Calculated properties

Ag2GeTeS2 (Imm2) by DFT (r2SCAN) → bulk modulus 52 GPa
Nb3Ge2 (P4/mbm) by DFT (r2SCAN) → bulk modulus 187 GPa
CuPd5Se8 (F-43m, no. 216) by DFT (r2SCAN) → bulk modulus 92 GPa
InBF4 (Pnma) by r2SCAN+rVV10 → bulk modulus 23 GPa
LiInS2 (Pna21) by DFT (r2SCAN) → bulk modulus 40 GPa
Ca2GaSn (Amm2, no. 38) by DFT (r2SCAN) → bulk modulus 42 GPa
cubic sodium molybdate by r2SCAN+rVV10 → bulk modulus 64 GPa
Ti2SiAs3 (P-4m2, no. 115) by DFT (r2SCAN) → bulk modulus 127 GPa